First-principles data

formula  space group  system  method  remark  result
RhAl(110) slab with one As atom substituted at the Al site 2.2 Å below its Al/Rh-terminated surface  -  -  BEEF-vdW on rescaled rev-vdW-DF2 geometries  the same calculation in rev-vdW-DF2 missed its lab check on pure metals  substitutional incorporation energy (As source: gaseous AsH3 minus 3/2 H2, Al sink: crystalline Al) 1.40 eV; segregation energy E_seg with respect to the same type of site at a depth of 4.3 Å (negative if this site is favoured) -0.52 eV
pristine Ru(0001)  -  reaction [CH3S]* + Ru(tmm)(CO)3 → [CH3S]Ru(tmm)(CO)2* + CO (Ru(tmm)(CO)3 = tricarbonyl(trimethylenemethane)ruthenium) at a full inhibitor layer of methanethiol (bound by MeSH → CH3S* + ½ H2; 6.3 per nm²), A = 1.57 nm², P = 10 Pa  transition-state theory on rev-vdW-DF2//r2SCAN+rVV10  not checked against measurements; an unconfirmed saddle; with estimated vibrations  Arrhenius activation energy Ea with the adsorbed state as initial state, T = 250 °C 1.92 eV; log10(k/s⁻¹) from the adsorbed state at 250 °C -6.0; log kb (base 10, backward reaction, s⁻¹) at 250 °C 10.7; log10 of the reactive sticking coefficient at 250 °C -21.9
Mo(110), with half a layer of O in threefold hollows (2×1)  -  surface Mo atom (bonded to O, H and 10 Mo; 1.2 Å below the adsorbate-free surface's top heavy atom; one of 2 alike) beside reacted SiH3(NMe2) (split into C2H8NSi (on Mo and O) and H (on Mo)), coverage 0.89 per nm²  r2SCAN ΔSCF on r2SCAN+rVV10 geometries  its lab check passed, but had no case like this; other products may be lower  Mo 3d5/2 core-level binding energy relative to EF (calibrated against one experimental peak) 228.03 eV; binding energy offset of the molybdenum 3d5/2 photoemission peak from the substrate's own peak 0.13 eV; ΔBE_initial(Mo 3d5/2) vs. substrate peak 0.25 eV; ΔBE_final(Mo 3d5/2) vs. substrate peak -0.12 eV
dissociative electron attachment to gas-phase CoH(CO)3 yielding Co(CO)3⁻ + H  -  -  r2SCAN-D4//ωB97X-D3(BJ)  not checked against measurements; the double hybrid and the other functionals disagree  thermodynamic threshold energy at 0 K 0.26 eV
gas-phase reaction Ir(hfac)(CO)2 → Ir(CF3)(CO)2 + CF3C(O)CHCO  -  hfac: hexafluoroacetylacetonate  ωB97M-V//PBE0-D3(BJ)  not checked against measurements  molar reaction enthalpy at 298 K 279.9 kJ mol⁻¹
H-passivated In0.5Ga0.5P(001) with a 2×2 reconstruction  -  reaction PH3(g) + H* → PH2* + H2(g) (exchange with a surface group; the molecule's H atom bonds to the surface group's H atom, and the rest of the molecule stays on the surface) at a surface P atom, each dimer carrying one hydrogen atom, supercell area 1.28 nm²  r2SCAN+rVV10  not checked against measurements; one random arrangement of the alloy  activation barrier from the adsorbed state 1.67 eV; ETS relative to separated reactants 1.30 eV; energy barrier of the reverse surface reaction, from adsorbed products 0.79 eV; ΔE‡_overall, largest rise from any state to a subsequent one, desorption step included 1.67 eV
amorphous In-Zn oxide (In:Zn = 1:2)  -  Zn atom (bonded to 4 O; 3.92 Å from the defect) at an O vacancy holding two H (charge 0; as two H on metals; the missing O was bonded to 4 In; nearest metals In at 2.3 Å, In at 2.6 Å, In at 2.6 Å, In at 2.8 Å and Zn at 3.0 Å)  r2SCAN  not checked against measurements; a learned potential made the glass; with the core hole its sign may differ  initial-state Zn 1s binding energy relative to the average for zinc in the defect-free film 0.04 eV; initial-state Zn 1s core-level binding energy shift relative to the same atom in the defect-free structure -0.22 eV
heavily doped Ge (Fd-3m) with Tl substituting for 1.56% of the host atoms (6.8×10²⁰ cm⁻³)  -  neutral dopants arranged periodically, fixed undoped r2SCAN cell, without spin-orbit interaction, Ec evaluated at L  LAK on r2SCAN geometries  not checked against measurements  dopant-induced VB edge shift (host-core reference) 0.180 eV; unfolded spectral weight of the valence band maximum 89 %; proportion of the VBM wavefunction residing on Tl 5.0 %; ΔE_CBM (doped minus undoped, host cores aligned) 0.048 eV; fraction of spectral weight preserved at the conduction band edge 96 %; fraction of the conduction band edge state on thallium 0.5 %
HF2⁻ attack on a Sc(OH)2(H2O)-OSc(OH)2(H2O) cluster representing Sc2O3 with Sc–O bond rupture in aqueous medium  -  3 additional explicit water molecules, 1 M etchant, pathway in which the metal first binds the incoming group  r2SCAN-D4/SMD//B3LYP-D4  this method missed its lab check; the metal has fewer neighbors than in many solids, so may react far more easily than its film; the metal may hold too few waters; ωB97M-V's barriers on metals are below measured ones; forms with a further bridge, which can be much lower, were left out  ΔG‡ at 25 °C (maximum rise in G from the reactants or any prior minimum) 45.4 kJ mol⁻¹; log10(k_Eyring/s⁻¹) per bond at 25 °C with 1 mol/L etchant 4.8
O vacancy with added N near the interface of SiO2 on Si0.5Ge0.5(001) strained to Si  -  within Si0.5Ge0.5, 0.3 Å from interface no. 1  HSE06  one site in one model  total spin magnetization in charge state -1 0.00 μB; N–Si bond length, the shortest bond of the N atom, in charge state -1 1.63 angstrom; q_IAO(N), charge state -1 -1.15 e
amorphous multicomponent oxide with In, Ga and Zn cations in a mole ratio of 2:1:1  -  Zn atom (neighbours O at 1.96, 2.00, 2.07 and 2.16 Å; H at 1.72 Å; nearest metal Zn at 2.81 Å; 1.72 Å from the defect) at interstitial H (charge -1; as H on metal; nearest metals Zn at 1.7 Å, Zn at 1.8 Å, In at 2.1 Å, In at 3.1 Å and In at 3.3 Å)  r2SCAN  such values missed their lab check; a learned potential made the glass; usually not the lowest form at this charge  ⁶⁷Zn NQCC (C_Q) 16.8 MHz; ηQ 0.54
one Ir atom on free-standing monolayer 1H-NbS2 with one S vacancy in the upper face  -  -  RPBE on rev-vdW-DF2 geometries  the same calculation in r2SCAN+rVV10 missed its lab check  adsorption energy at the most stable site, relative to the isolated atom (positive = bound) 5.36 eV; ETS (through-sheet penetration, free atom = 0) -3.63 eV; lowest-energy-site energy with respect to an adatom on the pristine monolayer -0.66 eV; transition-state energy for passing through the sheet, relative to an adatom on the pristine sheet 1.08 eV
oxygen vacancy (V_O) in the vicinity of the SiO2/Si(001) interface  -  at a depth of 0.6 Å in amorphous SiO2 from interface 2, 2-fold coordinated by Si  HISS  one site in one model; shallow levels aren't counted  charge state of lowest formation energy over the whole Si band gap 0.00 e
β-Si3N4  P63/m, no. 176  In_Si center, q = -1, defect density 1×10²⁰ cm⁻³, without phonon-carrier scattering, orientational average  r2SCAN + T-matrix and Boltzmann transport  this method missed its lab check on dopants that give free carriers; may not be converged in the phonon mesh; this method makes the pure crystal's conductivity far too high  LTC at 300 K with the defect modelled solely by its mass difference ΔM 87.7 W/m·K
amorphous InGaZnO4  -  O atom (bonded to 2 In and 1 Ga; 3.42 Å from the defect) at an O vacancy holding two H (charge 0; as two H on metals; the missing O was bonded to 1 In and 2 Ga; nearest metals Ga at 2.0 Å, Ga at 2.0 Å, In at 2.4 Å, Zn at 2.9 Å and Zn at 3.0 Å)  r2SCAN  such values missed their lab check; a learned potential made the glass  ¹⁷O QCC (C_Q) 3.84 MHz; ηQ 0.59
amorphous Ga-Zn-O with Ga:Zn = 1:5  -  O atom (bonded to 1 Ga and 2 Zn; 2.75 Å from the defect) at interstitial H (charge -1; as a hydroxyl; nearest metals Zn at 2.4 Å, Zn at 2.4 Å, Zn at 2.6 Å, Zn at 2.6 Å and Zn at 3.3 Å)  r2SCAN  such values missed their lab check; a learned potential made the glass; it may ionize in a larger cell; metals trap two of the electrons, and in HSE06 such forms are almost never as stable as charge +1; includes a lasting rearrangement of the glass  ¹⁷O QCC (C_Q) 3.97 MHz; ηQ 0.24